Computed values

- short-circuited IrAl/PbZr0.5Ti0.5O3/IrAl (001) heterostructure with Ir-terminated IrAl and with PbZr0.5Ti0.5O3 in the tetragonal P4mm phase, 16 cation planes thick, ending in (Zr,Ti)O2 below and PbO above, ordered alloy, CsCl-type IrAl strained to fit the film, abrupt single-domain model, polarized toward the top interface, at the interface that the polarization points away from: r2SCAN+rVV10 (remark: not checked against measurements; the electrode is strained by up to 5.7%) areal density of contacts from the film's Ti to the electrode's Ir 12.6 per nm², shortest length of contacts from the film's Ti to the electrode's Ir 3.14 Å, mean length of contacts from the film's Ti to the electrode's Ir 3.14 Å